Calculated properties

We ran HSE06 ΔSCF on r²SCAN+rVV10 geometries on an O atom (in C4H10AlO2; bonded to C and Al; one of 2 alike) of the adsorbed product of the step O-AlMe(OiPr)* + H2O2 → O-Al(OMe)(OiPr)* + H2O (earlier: AlMe2(OiPr) monomer binds at O-H and loses Me as CH4) on hydroxylated alpha-phase Al₂O₃ (0001) with 15.3 × 10¹⁴ bridging OH groups per cm² (coverage 0.73 × 10¹⁴ cm⁻²) (remark: its lab check passed, but had no case like this; the product may have lower forms) and found that its O 1s binding energy (referenced to the vacuum level of the adsorbate-free surface, calibrated to one measured line) is 534.96 eV and its oxygen 1s core-electron binding energy shift (ΔCEBE) from the same level in the substrate is 0.80 eV.
We ran PBEsol ΔSCF on r²SCAN+rVV10 geometries on a surface O atom (bonded to Hf, and to Hf of the adsorbate; accepting an H bond from O; 0.1 Å above the adsorbate-free surface's top heavy atom) beside the adsorbed product of the step O-Hf(OtBu)3* + H2O → O-Hf(OH)(OtBu)2* + tBuOH (earlier: Hf(OtBu)4 binds at O-H and loses OtBu as tBuOH) on hydroxylated monoclinic HfO₂ (1̄11) facet with 2.3 terminal OH and 2.3 μ-OH groups per nm² (coverage 0.76 × 10¹⁴ cm⁻²) (remark: its lab check passed, but had no case like this; the product may have lower forms) and found that its O 1s binding energy (referenced to the vacuum level of the adsorbate-free surface, calibrated to one measured line) is 535.14 eV and its oxygen 1s core-electron binding energy shift (ΔCEBE) from the same level in the substrate is -0.21 eV.